| Crystal | Symmetry | Case | Method | Result |
|---|---|---|---|---|
| LiCa4Ni3N4 | Pccm | double counting: fixed, bands: r2scan, kelvin: 600 | r2SCAN+DMFT at 600 K with a fixed double counting, paramagnetic | DMFT-calculated electronic gap of the paramagnet 0.0 eV; largest long-lived local moment of the paramagnet along a single axis from dynamical mean-field theory 0.44 μ_B; maximum DMFT instantaneous local moment √⟨m_z²⟩ 1.07 μ_B |
| Fe<sub>4</sub>V<sub>5</sub>B<sub>2</sub> | Cmmm | j: 0.4, double counting: fixed, bands: r2scan, kelvin: 600 | r2SCAN+DMFT at 600 K with J = 0.4 eV and a fixed double counting, paramagnetic | DMFT-calculated electronic gap of the paramagnet 0.0 eV; mass enhancement m*/m from DFT+DMFT 1.46; electronic specific heat coefficient γ per formula unit from dynamical mean-field theory 70.5 mJ/(mol K²); largest long-lived local moment of the paramagnet along a single axis from dynamical mean-field theory 0.43 μ_B; maximum DMFT instantaneous local moment √⟨m_z²⟩ 1.75 μ_B |
| MnTiGe | P-62m | double counting: fixed, bands: pbesol, kelvin: 600 | PBEsol+DMFT at 600 K with a fixed double counting, paramagnetic | DMFT-calculated electronic gap of the paramagnet 0.0 eV; local magnetic moment at long times in dynamical mean-field theory 2.12 μ_B; instantaneous local moment from dynamical mean-field theory 2.78 μ_B |
| Ti<sub>6</sub>NiN<sub>7</sub> | I4/mmm | - | PBEsol+DMFT at 600 K with a fixed double counting, paramagnetic | DMFT-calculated electronic gap of the paramagnet 0.0 eV; mass enhancement m*/m from DFT+DMFT 1.86; electronic specific heat coefficient γ per formula unit from dynamical mean-field theory 30.9 mJ/(mol K²); maximum DMFT instantaneous local moment √⟨m_z²⟩ 1.45 μ_B; largest long-lived local moment of the paramagnet along a single axis from dynamical mean-field theory 0.92 μ_B |